With HSE06, we obtain for hexagonal NiLuZn (space group P-62m) a DOS near E_F (about ±0.2 eV) of 0.607 states/eV per atom.